At the r2SCAN level, Dy₂SrO₄ (space group Pnma) shows a ΔE(VB1–VB2) of 0.00 eV.